{"formula": "C24H22K2O12P4", "sg": "P-1", "xc": "r²SCAN+rVV10", "elastic modulus c44 [GPa]": 5.0, "elastic modulus c55 [GPa]": 8.8, "elastic modulus c66 [GPa]": 14.6, "elastic modulus c14 [GPa]": 0.3, "elastic modulus c15 [GPa]": -6.0, "elastic modulus c16 [GPa]": -2.2}
{"formula": "NdMgNi4H4", "sg": "Pmn21", "xc": "r2SCAN meta-GGA", "ΔE_f [eV per atom]": -0.29}
{"formula": "zinc sulfide", "sg": "P3m1, trigonal", "xc": "r2SCAN meta-GGA", "electron effective mass for density of states calculations [m0]": 0.20, "electron effective density of states (Nc) at 300 K [cm⁻³]": 2.3e+18, "energy separation to the next conduction band [eV]": 0.02, "m_h* [m0]": 1.3, "hole density-of-states effective mass [m0]": 2.0, "N_v at 300 K [cm⁻³]": 7.4e+19, "measured": "ZnS (phase not stated): hole mass 0.59 m_e"}
{"formula": "O9ScSe3", "sg": "Cc, monoclinic", "xc": "r2SCAN meta-GGA", "first-neighbor distance r(Se–O) [Å]": 1.60, "first-neighbor distance r(Sc–O) [Å]": 2.05}
{"formula": "manganese chromium vanadium selenide Mn2CrVSe6", "sg": "R3, rhombohedral", "xc": "r2SCAN meta-GGA", "elastic modulus c15 [GPa]": -1.8}
{"formula": "intermetallic WRhPt4", "sg": "Pmmm, orthorhombic", "xc": "r2SCAN meta-GGA", "ε_2 at 0.5 eV excluding the intraband (Drude) term": 91, "ε_2 at 0.75 eV excluding the intraband (Drude) term": 72, "ε_2 at 1 eV excluding the intraband (Drude) term": 66, "ε_2 at 1.25 eV excluding the intraband (Drude) term": 56, "ε_2 at 1.5 eV excluding the intraband (Drude) term": 48, "ε_2 at 2 eV excluding the intraband (Drude) term": 41}
{"formula": "MnSO4", "sg": "F-43m", "xc": "r²SCAN+U", "first-neighbor distance r(S–O) [Å]": 1.47, "first-neighbor distance r(Mn–O) [Å]": 2.01}
{"formula": "Zr6MnSn2", "sg": "P-62m", "xc": "r2SCAN meta-GGA", "remark": "metallic, and in good metals electrons carry most of the heat", "B/G": 2.05, "longitudinal wave speed c_L [km/s]": 4.89, "shear wave velocity [km/s]": 2.66, "average sound speed v_avg [km/s]": 2.96, "θ_D [K]": 314, "minimum lattice thermal conductivity [W m-1 K-1]": 0.72}
{"formula": "Sc4RuAl", "sg": "F-43m", "xc": "r2SCAN meta-GGA", "ε_2 at 0.5 eV excluding the intraband (Drude) term": 88, "ε_2 at 0.75 eV excluding the intraband (Drude) term": 56, "ε_2 at 1 eV excluding the intraband (Drude) term": 46, "ε_2 at 1.25 eV excluding the intraband (Drude) term": 40, "ε_2 at 1.5 eV excluding the intraband (Drude) term": 23, "ε_2 at 2 eV excluding the intraband (Drude) term": 24}
{"formula": "intermetallic Sc2Zr2Co3", "sg": "I213, cubic", "xc": "r2SCAN meta-GGA", "Sc 3d contribution to N(E_F) in states per eV per Sc atom": 0.53, "Zr 4d contribution to N(E_F) in states per eV per Zr atom": 0.84, "Co 3d contribution to N(E_F) in states per eV per Co atom": 0.46}
{"formula": "SrMnPdAs2", "sg": "I-4m2", "xc": "r2SCAN meta-GGA", "elastic modulus c11 [GPa]": 127, "elastic modulus c12 [GPa]": 33.4, "elastic modulus c13 [GPa]": 50.2, "elastic modulus c33 [GPa]": 60.8, "elastic modulus c44 [GPa]": 25.4, "elastic modulus c66 [GPa]": 28.2}
{"formula": "C10H5Cl4NS2", "sg": "P21, monoclinic", "xc": "r²SCAN+rVV10", "energy above hull (E_hull) [meV per atom]": 298, "E_coh per atom [eV per atom]": 4.77, "theoretical density [g/cm^3]": 1.81}